First-principles data

r2SCAN run on amorphous In-Ga oxide (In:Ga = 1:1), O atom (bonded to 2 In and 1 Ga; 2.99 Å from the defect) at an O vacancy (charge 0; the missing O was bonded to 3 Ga; nearest metals Ga at 1.4 Å, Ga at 1.9 Å, Ga at 2.3 Å, In at 3.4 Å and Ga at 3.7 Å) (remark: such values missed their lab check; a learned potential made the glass) finished: nuclear quadrupole coupling constant C_Q of ¹⁷O = 4.63 MHz, EFG asymmetry parameter η = 0.83
r2SCAN run on amorphous In-Zn-O with In:Zn = 1:2, In atom (bonded to 6 O; 2.80 Å from the defect) at interstitial H (charge +1; as a hydroxyl; nearest metals Zn at 2.4 Å, Zn at 2.4 Å, Zn at 2.5 Å, Zn at 2.6 Å and In at 2.8 Å) (remark: such values missed their lab check, which had only other elements; a learned potential made the glass) finished: QCC C_Q for In-115 = 124 MHz, EFG asymmetry parameter η = 0.14
binary-encounter-Bethe (BEB) theory on G0W0 levels//ωB97X-D3(BJ) run on gaseous Sn(OtBu)2, name: bis(tert-butoxo)tin (remark: not checked against measurements) finished: electron-impact ionisation rate coefficient for Maxwellian electrons at kT = 2 eV = 7.4e-16 m³/s, electron-impact ionisation rate coefficient for Maxwellian electrons at kT = 3 eV = 6.1e-15 m³/s, electron-impact ionisation rate coefficient for Maxwellian electrons at kT = 5 eV = 4.1e-14 m³/s, electron-impact ionisation rate coefficient for Maxwellian electrons at kT = 10 eV = 2.2e-13 m³/s
B2GP-PLYP-D3(BJ)//ωB97X-D3(BJ) run on gas-phase dissociative electron attachment e⁻ + Co(CO)(NO)(PMe3) → Co(CO)(PMe3) + NO⁻ (remark: not checked against measurements; spin-contaminated; an electronic state is unsure) finished: thermodynamic threshold energy at 0 K = 2.33 eV
r²SCAN+rVV10 on r²SCAN geometries run on single Co interstitial in amorphous SiO2 containing one OH group for every six Si atoms, q = +3 e, Fermi level in mid-gap, arithmetic mean over the global-minimum sites of the cells (remark: not checked against measurements; the glass is a bond-switching model; charge or spin leaves the guest in some cells) finished: dissolution energy relative to bulk Co = 7.41 eV, E_sol (ref. free Co atom) = 2.52 eV
B3LYP-D4/C-PCM with 12 explicit outer waters run on aqueous-phase [La(NH2OH)(OH)(H2O)6]2+, square antiprismatic, singlet, ligand bound by 1 amine N, protonated at O on N; ligand, in any protonation state: hydroxylamine finished: ⟨r(La–N_amine)⟩ = 2.800 angstrom, ⟨r(La–O_OH)⟩ = 2.486 angstrom, mean La–O(aqua) distance = 2.650 angstrom, number of H-bonds donated to outer-shell waters = 11, no. of H-bonds accepted from outer H₂O = 7
HSE06 on r²SCAN geometries run on amorphous In-Ga-O with In:Ga = 1:5, O atom (bonded to 3 Ga; 2.92 Å from the defect) at an O vacancy holding one H (charge +1; as H on metal; the missing O was bonded to 3 Ga; nearest metals Ga at 1.7 Å, Ga at 2.1 Å, Ga at 2.2 Å, Ga at 3.4 Å and Ga at 3.6 Å) (remark: such values missed their lab check; a learned potential made the glass; the structure isn't a minimum in HSE06) finished: nuclear quadrupole coupling constant C_Q of ¹⁷O = 6.33 MHz
RPBE//rev-vdW-DF2 run on decomposition of surface-bound N2O to surface-bound NO and N on Rh(111) with 6.0 coadsorbed Cl atoms per nm², supercell area of 1.01 nm² (remark: the barrier may be too high, as the path starts above the reactants' lowest state) finished: forward barrier E_a,fwd, referenced to the adsorbed reactant = 0.89 eV, reverse activation energy relative to the separately adsorbed products = 1.40 eV, E_TS − E(gas-phase reactant) = 0.93 eV, transition-state destabilization relative to the clean surface, both energies referenced to the gas (positive = less stable) = 0.34 eV
r²SCAN+rVV10 run on SiH3(NiPr2) adsorbed on hydroxylated monoclinic HfO2(001), with 7.6 bridging OH per nm², coverage 0.95 per nm², intact finished: substrate deformation energy E_def,sub = 0.76 eV, adsorbate preparation energy = 2.06 eV, interaction energy between the deformed adsorbate and the deformed surface = -3.87 eV, change in nonlocal dispersion energy on adsorption = -0.63 eV
harmonic transition-state theory on r²SCAN+rVV10//rev-vdW-DF2 run on reaction MoCp(CO)2(NO)* → Mo(cyclo[CCHCHCHCH])(CO)2(NO)* + H* on Mo(111) (remark: the same calculation in rev-vdW-DF2 missed its lab check on barriers; an adsorbate's ring lies on the surface, and has nearly left its metal; the barrier may be too low, as DFT didn't follow the whole path; it probably has a faster way to split) finished: base-10 logarithm of the forward reaction rate constant in s⁻¹ at 200 °C = 3.6, base-10 logarithm of the forward reaction rate constant in s⁻¹ at 300 °C = 5.4, base-10 logarithm of the forward reaction rate constant in s⁻¹ at 400 °C = 6.7
transition-state theory on r²SCAN+rVV10 run on a-ZnSnO3, reaction Zn-O + H2O → Zn-OH + H-O of one molecule with one Zn-O bond, at one typical 2.06 Å bond of the attacked ZnO5 unit, leaving-group O attached to 2 Sn and 2 Zn, its other bonds at 104°, 109° and 110° to this one (remark: not checked against measurements; a learned potential made the glass; other bonds change too; the highest of 2 saddles; the H passes by way of another atom; a higher saddle may lie on the way; no tunnelling or back reaction) finished: log₁₀ A (pre-exponential factor A in s⁻¹, with zero-point correction, 25 °C) = 12.8, log₁₀ A (pre-exponential factor A in s⁻¹, with zero-point correction, 400 °C) = 13.2, log₁₀ A (pre-exponential factor A in s⁻¹, with zero-point correction, 900 °C) = 13.3
rev-vdW-DF2 run on CH3OH adsorbed on Ru(10-15) precovered with 1.2 chd per nm², 1.69 nm² cell, chd: 1,3-cyclohexadiene finished: d_min(O–Ru), adsorbate O to surface Ru = 2.25 angstrom, C–H bond length in the adsorbate = 1.10 angstrom, C–O bond length in the adsorbate = 1.44 angstrom, O–H bond length in the adsorbate = 0.99 angstrom
PBEsol on r²SCAN geometries run on an extra Rh atom in amorphous GeS2, charge 0, mean over cells (remark: not checked against measurements; a learned potential made the glass; the guest binds to a flaw of the glass in some cells; a lower path may be missing; the glass settles at the lowest site, which raises the barrier) finished: migration barrier over 10 Å from the lowest-energy site = 1.99 eV
ωB97M-V//ωB97X-D3(BJ) run on the gas-phase ion-pair formation e⁻ + Ti(OMe)4(SMe2) → Ti(OMe)3(SMe2)⁺ + OCH3⁻ + e⁻ (remark: not checked against measurements) finished: thermodynamic threshold energy at 0 K = 7.40 eV
r²SCAN+rVV10 run on polar orthorhombic HfO2 with Ti substituting for 12.5% of the cations, ε = +2% (biaxial), (111) film, Hf28Ti4O64 SQS supercell, uniform P reversal, oxygen moving across the cation planes via a Pbcm structure finished: mean displacement of the anion sublattice relative to the cation sublattice = 0.803 angstrom, Z* of an anion averaged over its travel = -2.05 e
PBEsol run on one Cu adatom on 4H-polytype SiC(0001) with every top Si capped by one H, no chemical reaction with the support (remark: the same calculation in r2SCAN+rVV10 missed its lab check) finished: single-atom adsorption strength relative to the gas-phase atom (higher = more strongly bound) = 1.19 eV